Q: What does r2SCAN+U+rVV10 give for Cs2MnCl6 [Fm-3m]?
A: The ΔEf is -1.71 eV/atom.

Task: estimate the r2SCAN+rVV10 result for ThTe2 [P4/n].
Answer: ΔEf -1.43 eV/atom

Q: What does r²SCAN give for MgBeO2 [Cmc21]?
A: The ΔEf is -2.87 eV/atom.

Q: What does r²SCAN give for Fe11CoB24 [Cmc21]?
A: The ΔEf is -0.13 eV/atom.

Task: estimate the r2SCAN+rVV10 result for NaIn4As3 [R-3m].
Answer: ΔEf -0.30 eV/atom

Task: estimate the r²SCAN result for TiMoPt2 [P21/m].
Answer: ΔEf -0.69 eV/atom

Task: estimate the r2SCAN+rVV10 result for Ni3PdSb3 [C2/c].
Answer: ΔEf -0.22 eV/atom

Task: estimate the r2SCAN+U result for CuTiO2 [C2/m].
Answer: ΔEf -2.19 eV/atom